Computed values

compound	system	method	remark	lowest ω_harm [cm-1]
gaseous Cu(hfac)2	of the crystal in space group P-1, Z = 1 (primitive cell)	rev-vdW-DF2	-	4
gaseous InC7H17O2, the monomer of In2(mmp)2(Me)4	derived from the crystal (space group P21/c, 2 formula units per primitive cell)	rev-vdW-DF2	-	24
gaseous Al2(C7H17N2O)2(Me)4 (C7H17N2O has SMILES CN(C)CC([O-])CN(C)C)	from the crystal with space group P-1, 1 formula unit per primitive cell, hypothetical packing copied from the In analogue, an ordered model of a disordered crystal	rev-vdW-DF2	-	15
gaseous Ga2(C6H12NO)2(Me)4 (C6H12NO has SMILES CC([O-])=NC(C)(C)C)	from the crystal with space group P-1, hypothetical packing copied from the Al analogue	rev-vdW-DF2	a free molecule has an imaginary mode	13